DFT results

According to PBE, Cs₂K₂Ag₂SbBi (#6) has a calculated density of 4.523 g/cm³, an avg. NN distance r_NN of 3.270 Å, a unit cell dimension a of 7.060 Å, a b-axis lattice constant of 6.794 Å, a c of 7.090 Å and an angle between the a and c axes of the conventional cell of 106.0 degrees.
According to r²SCAN, Mg₂Cd₂HgTe₂Se₃ (#1) has a calculated density of 5.255 g/cm³, an avg. NN distance r_NN of 2.647 Å, a unit cell dimension a of 6.258 Å, a b-axis lattice constant of 7.630 Å, a c of 7.673 Å and an average nearest-neighbor distance around Te (CN = 4) of 2.802 Å.